Computed values

crystal, symmetry, case, functional, remark, result
amorphous Al2O3 between TaN(001) electrodes, -, Al atom (bonded to 6 O at 1.83 to 2.06 Å; 5.4 Å into the amorphous Al2O3 from the electrode's outer plane) in a stack, PBEsol ΔSCF on r²SCAN geometries, "atoms' shifts narrowly missed their lab check; one small model of the interface; the stack has a lower, rebuilt form; the shift's zero is unsure by a few tenths of an eV; the frozen core made Al's shifts 12% off in test molecules", ΔEB(Al 2p) relative to the a-Al2O3 average taken 3–5.5 Å from the metal electrode 0.45 eV; initial-state term of ΔEB(Al 2p) relative to the mean EB at 3–5.5 Å from the metal in the a-Al2O3 0.32 eV; final-state contribution to the Al 2p core-level shift relative to the mean line in amorphous Al2O3 3 to 5.5 Å from the metal 0.13 eV
alpha-quartz GeO2, "P3121, no. 152", "Ge vacancy (V(Ge)), total magnetic moment 1 μB for q = -1 and 0 μB for q = -2, metastable configuration at q = -1", HSE06, "one charge is never the lowest (negative U); the carrier changes its orbital on the way; one vibration describes it poorly; such barriers missed their lab check, and real ones can be far lower", classical electron capture barrier at charge -1 from the configuration coordinate diagram 0.11 eV
sinoite (Si2N2O), -, "Cr substitutional on Si (Cr(Si)), charge +1, spin 1/2, about C1 symmetry, nucleus: Cr with 1 O at 1.70 Å and 3 N at 1.75 to 1.77 Å, part of the defect and with the most spin", DD-PBE0 on HSE06 geometries, not checked against measurements, ⁵³Cr quadrupole coupling constant -20.8 MHz
SiO2(101) surface (α-cristobalite) bearing 4.9 OH/nm² as single silanols, -, "reaction O-Co(C5H5)* + H2 → O-CoH* + CpH (co-reactant's ligand exchange; following O-H* + CoCp2 → O-Co(C5H5)* + CpH; the grafted Co is bonded to one O and one OH of the surface), 1.63 nm² supercell", transition-state theory on rev-vdW-DF2//r²SCAN+rVV10, r2SCAN+rVV10 missed its lab check on barriers; a spin crossing wasn't calculated; the products lie above the transition state; the reference surface isn't in its lowest form, "lg(k/s⁻¹), adsorbed state → TS, at 100 °C 4.2; lg(k/s⁻¹), adsorbed state → TS, at 200 °C 6.0; lg(k/s⁻¹), adsorbed state → TS, at 300 °C 7.2; lg(k/s⁻¹), adsorbed state → TS, at 400 °C 8.1"
polar o-phase (Pca21) Hf0.5Zr0.5O2 (001) film with 6 layers of metal ions and vacuum on both sides, -, "polar axis c, Hf and Zr in alternate planes, at +1.5% biaxial strain, bare, faces named by its polarization as cut", r²SCAN+rVV10, "not checked against measurements; the film left that phase as it relaxed, and what it became depends on the search", interlayer spacing between cation layers 1 and 2 (numbered from the positively polarized surface) 2.624 angstrom; interlayer spacing between cation layers 3 and 4 (numbered from the positively polarized surface) 2.600 angstrom; interlayer spacing between cation layers 5 and 6 (numbered from the positively polarized surface) 2.624 angstrom
reaction CH3OH* → CH3* + OH* on Rh(111) precovered with 2.5 Me-amd per nm², -, "1.57 nm² cell, Me-amd: N,N'-dimethylacetamidinate", harmonic transition-state theory on r²SCAN+rVV10//rev-vdW-DF2, "the same calculation in rev-vdW-DF2 missed its lab check on clean surfaces' barriers; the barrier may be too high, as the path starts above the reactants' lowest state; the slab's lower magnetic state isn't used", "log10 of the forward rate constant in s⁻¹ at 200 °C -7.4; log10 of the forward rate constant in s⁻¹ at 300 °C -3.9; log10 of the forward rate constant in s⁻¹ at 400 °C -1.5; log10 of the site-normalized backward rate constant in s⁻¹ at unit coverages, 300 °C -7.0; log10 of the reactive sticking probability at 300 °C, assuming no blocking by the layer -12.4"
an O vacancy near the interface of Al2O3 on GaN(0001), -, "4.8 Å into the amorphous Al2O3 from interface 1, the Ga face, (0001), of GaN against Al2O3", r2SCAN, one site in one model; a lower state of another sort isn't counted; a lower structure may be missing; the same calculation in HSE06 missed its lab check, defect transition level (+2/0) above EV of GaN 1.48 eV
gas-phase dissociative electron attachment e⁻ + LaCp2(SH) → LaCp(SH)⁻ + Cp, -, -, r²SCAN-D4//ωB97X-D3(BJ), not checked against measurements, thermochemical reaction threshold ΔE(0 K) 3.37 eV